Computed values

Calculations on Rb2NaZrOF5 (I4mm) with r2SCAN meta-GGA yield a volume of 16.4 Å3/atom. Calculations on Cr$_{4}$CuTe$_{8}$ (F$\bar{4}$3m, No. 216) with r2SCAN meta-GGA yield a heat of formation of -0.38 eV per atom. Calculations on Ag$_\text{Cu}$ in PtCuTe$_{4}$ (P2/m, No. 10) (1-in-8 replacement) with DFT (PBEsol) yield a ΔE$_{sub}$ of 0.10 eV. Calculations on K$_{2}$NaGa$_{3}$Te$_{6}$ (C2/m, No. 12) with r2SCAN meta-GGA (remark: doubtful: the cell and its end members may not have kept one structure) yield a mixing energy relative to NaGaTe$_{2}$ and KGaTe$_{2}$ in the R$\bar{3}$m structure of 6.091 meV atom⁻¹. Calculations on a (100)-oriented surface of Pd$_{7}$SnGe$_{2}$ (I4/mmm, No. 139) (t$_{film}$ = 6.0 Å) with r2SCAN meta-GGA yield a calculated band-gap energy of 0.00 eV. With MVS, we obtain for a neutral H vacancy in ferroelectric RbH2PO4 (Fdd2) (32-atom cell) a net spin magnetization integrated over the cell of 1.001 μB and a largest on-site spin moment of 0.472 μB. With PBEsol+DMFT, we obtain for TaW$_{2}$MoP$_{4}$ (P3m1, No. 156) a largest local d moment surviving at long times in the paramagnet of 0.097 μB and a largest instantaneous d-shell magnetic moment of 1.727 μB. Calculations on neutral Al$_\text{Fe}$ in Fe$_{2}$AlGe (Pm$\bar{3}$m, No. 221) (simulation box of 32 atoms) with r²SCAN+rVV10 yield a DOS within ~0.4 eV of E$_{F}$ of 0.631 states/eV per atom. With HSE06 hybrid DFT, we obtain for the (11-20) surface of Zr2TiNbN4 (P-6m2) (7.6 Å film) a workfunction of 3.86 eV. With r²SCAN+rVV10, we obtain for the (110) surface of RhPdZnGa (P4mm) (6.4 Å film) an E$_{surf}$ of 1.68 J m-2. Calculations on neutral V$_\text{As}$ (site 2 of 5) in In$_{4}$Al$_{2}$PAs$_{5}$ (P3m1, No. 156) (simulation box of 36 atoms) with DFT (PBEsol) (remark: doubtful) yield a net spin magnetization integrated over the cell of 0.250 μB and a largest on-site spin moment of 0.014 μB. Calculations on neutral Cu$_\text{Ti}$ (8-fold site) in Ti$_{3}$Co$_{4}$Cu (R$\bar{3}$m, No. 166) (simulation box of 32 atoms) with optB88-vdW yield a DOS within ~0.4 eV of E$_{F}$ of 0.674 states/eV per atom.